Computed values

formula, case, functional, remark, total electron-impact ionization cross section Q_ion(70 eV) [Å²], total electron-impact ionization cross section Q_ion(100 eV) [Å²], total electron-impact ionization cross section Q_ion(200 eV) [Å²], total electron-impact ionization cross section Q_ion(500 eV) [Å²], total electron-impact ionization cross section Q_ion(1000 eV) [Å²]
gaseous Sn(OH)(dmamp), name: (1-dimethylamino-2-methyl-2-propoxo)(hydroxo)tin, binary-encounter-Bethe (BEB) theory on G0W0 levels//ωB97X-D3(BJ), not checked against measurements, 27.9, 27.2, 21.6, 12.7, 7.70
gaseous GeMe2(CF3), name: dimethyl(trifluoromethyl)germanium, binary-encounter-Bethe (BEB) theory on G0W0 levels//ωB97X-D3(BJ), not checked against measurements, 14.2, 14.3, 11.9, 7.34, 4.54
gaseous Ru(allyl)(CO)2, name: (allyl)dicarbonylruthenium, binary-encounter-Bethe (BEB) theory on G0W0 levels//ωB97X-D3(BJ), not checked against measurements, 20.6, 20.3, 16.6, 9.95, 6.09
gaseous BH(OMe), name: hydrido(methoxo)boron, binary-encounter-Bethe (BEB) theory on G0W0 levels//ωB97X-D3(BJ), not checked against measurements, 6.96, 6.84, 5.51, 3.28, 2.00
gaseous nHexNH2, name: hexylamine, binary-encounter-Bethe (BEB) theory on G0W0 levels//ωB97X-D3(BJ), not checked against measurements, 20.4, 19.8, 15.6, 9.09, 5.49
gaseous AsH(vinyl), name: hydrido(vinyl)arsenic, binary-encounter-Bethe (BEB) theory on G0W0 levels//ωB97X-D3(BJ), not checked against measurements, 9.88, 9.28, 7.00, 3.95, 2.35
gaseous Mo(NtBu)2H2, name: bis(tert-butylimido)dihydridomolybdenum, binary-encounter-Bethe (BEB) theory on G0W0 levels//ωB97X-D3(BJ), not checked against measurements, 33.9, 32.8, 25.9, 15.1, 9.16
gaseous GaCl(NH2), name: amidochlorogallium, binary-encounter-Bethe (BEB) theory on G0W0 levels//ωB97X-D3(BJ), not checked against measurements, 9.35, 9.08, 7.36, 4.55, 2.86